crystal, symmetry, functional, remark, highest zone-center phonon [cm-1]
trigonal Mo1 O6 Rb1 S1, P312, MACE-MPA-0 (machine-learned potential), without LO-TO splitting, 722